First-principles data

Compound  Symmetry  Case  Method  Remark  Result
TiHf2C3  I4/mmm  cell parameters taken from Hf2ZrC3  hybrid DFT (HSE06)  -  density of states within about 0.2 eV of the Fermi energy 0.093 states/eV per atom
CoPtGe  F-43m  -  hybrid DFT (HSE06)  doubtful: a missing or small moment may come from starting with too little spin, or none  density of states within about 0.2 eV of the Fermi energy 0.332 states/eV per atom; mean carrier speed at the Fermi energy 8.687 10⁵ m/s
HfTiW6  Cmmm  -  DFT-PBEsol  -  density of states within about 0.2 eV of the Fermi energy 0.894 states/eV per atom; isotropic shear modulus μ (Hill approximation) 82.02 GPa; Hill Young's modulus E_H 222.5 GPa; ν_VRH 0.356; aggregate compressional wave velocity V_P 4.623 km s⁻¹; v_t (polycrystal) 2.183 km s⁻¹
Pt2NiCuAl2  R3m  -  AM05  -  density of states within about 0.2 eV of the Fermi energy 0.539 states/eV per atom
Sr2MgAlIn2  Cm  -  hybrid DFT (HSE06)  -  density of states within about 0.2 eV of the Fermi energy 0.351 states/eV per atom
Cu5Sn2  P4/mmm  on the lattice of Pt5Sn2  DFT (r2SCAN)  -  density of states within about 0.2 eV of the Fermi energy 0.333 states/eV per atom
ordered In0.5Al0.5P0.25Sb0.75  R3m  (0001) biaxial strain, ε = -3%  AM05  -  density of states within about 0.2 eV of the Fermi energy 0.059 states/eV per atom; E_strained − E_unstrained 18.21 meV atom⁻¹; mean in-plane normal stress in the tension-positive convention -3.386 GPa
stannous selenide (SnSe)  P3m1  -  DFT (LDA)  doubtful: it relaxed to a cell whose proportions differ from the given one's by over 8%  density of states within about 0.2 eV of the Fermi energy 0.153 states/eV per atom; mean carrier speed at the Fermi energy 6.681 10⁵ m/s